DFT results

La2SbN [#129] by r²SCAN+rVV10 -> interband ε2 (0.5 eV) 5.1, interband ε2 (0.75 eV) 4.8, interband ε2 (1 eV) 4.1, interband ε2 (1.25 eV) 4.4, interband ε2 (1.5 eV) 5.2, interband ε2 (2 eV) 6.7